## FeCoPd6 (space group P4/mmm), -2.25% biaxial strain in the (001) plane
MS-B86bl results
remark: doubtful: the run may have ended in a false, metastable or unconverged electronic or spin state
magnetic moment: 0.92 μB per atom

## Ni7Cu2 (space group P-31m)
v2-sregTM results
magnetic moment: 0.44 μB per atom

## MnPtNi2 (space group P4/mmm), on the lattice of MnPtPd2
HSE03 results
magnetic moment: 1.61 μB per atom

## MnPdSeS3 (space group Cm)
SCAN+rVV10 results
magnetic moment: 0.49 μB per atom

## Fe3As2O8 (space group P-1), +1% biaxial strain in the (001) plane
GGA-PBEsol results
magnetic moment: 0.92 μB per atom

## CrGaB2O6 (space group R-3), 120° spin-spiral state
GGA-PBEsol results
magnetic moment: 0.00 μB per atom

## Y4Co4InGa (space group C2), FM
rMS-RPBEl results
magnetic moment: 0.16 μB per atom

## CoPt7Si2 (space group I4/mmm)
GGA-PBEsol results
magnetic moment: 0.27 μB per atom